Calculated properties

trigonal MgCd7SSe7 [P3m1]
functional: MN15
calculated width of the largest electronic gap close to EF: 2.792 eV
calculated energy gap between occupied and unoccupied states: 2.792 eV

triclinic HgTeCl [P-1]
functional: rVV10
electron effective mass: 0.15 m_e

monoclinic Sr2ScZrO6 [P2_1/c]
functional: HSE06 hybrid DFT
calculated energy gap: 0.0 eV

tetragonal TiNbMo2 [P4/mmm], silver-on-molybdenum substitution, 1 in 16
functional: HSE06 hybrid DFT
remark: doubtful
substitution energy: 0.1 eV

CaZnIn [Pnma], Si substituting for In, 1 in 8
functional: PET-MAD-S 1.6 (machine-learned potential)
substitution energy: 0.2 eV

tetragonal Zr4MnRh3 [P4/mmm], tantalum-on-zirconium substitution (8-fold site), 1 in 16
functional: r2SCAN meta-GGA
substitution energy: 1.2 eV

Sc5AuCu4 [P4/mmm]
functional: r²SCAN+D3(BJ)
density of electronic states g(E) within roughly 0.2 eV on either side of the Fermi level: 0.657 states/eV per atom

hexagonal ScPdSn [P-62c], neutral scandium-on-palladium antisite (10-fold site), 36-atom cell
functional: HSE03
density of electronic states g(E) within roughly 0.4 eV on either side of the Fermi level: 0.367 states/eV per atom

trigonal CaMgS2O8 [P-3m1], gold-on-magnesium substitution, 1 in 6
functional: MACE-MPA-0+D3(BJ) (machine-learned potential)
substitution energy: 7.7 eV

CaRhSn2 [Cmcm], (001) surface, 14.9 Å film
functional: r2SCAN meta-GGA
specific surface energy: 0.9 J m-2

cubic Ca3MgN [Pm-3m]
functional: r²SCAN+rVV10
density of electronic states g(E) within roughly 0.4 eV on either side of the Fermi level: 0.631 states/eV per atom

orthorhombic FrAgS [Cmcm]
functional: PET-MAD-S 1.6 (machine-learned potential)
enthalpy of formation: -0.8 eV/atom